A15 V₃Si by rVV10 => electronic density of states near the Fermi level (within about 0.2 eV) 1.568 states/eV per atom
ordered MoS₁.₅Se₀.₅, nanosheet, -0.75% uniaxial strain along a shortest lattice vector by SCAN => CBM effective mass 0.46 m_e
zinc blende AlP [F-43m, no. 216], +1% biaxial strain in the (110) plane, other dimensions held by GW (G0W0 from PBE) => calculated smallest valence-to-conduction band gap at the same k-point 3.885 eV; vs observed: unstrained AlP (F-43m): smallest direct gap = 3.62 eV
TiN, +2.4% biaxial strain in the (111) plane, other dimensions held by GGA-PBEsol => electronic density of states near the Fermi level (within about 0.2 eV) 0.434 states/eV per atom, mean magnitude of the group velocity on the Fermi surface 6.861 10⁵ m/s, energy difference ΔE with respect to the unstrained lattice 22.09 meV atom⁻¹, average in-plane stress (σ_xx + σ_yy)/2 (tensile > 0) 15.33 GPa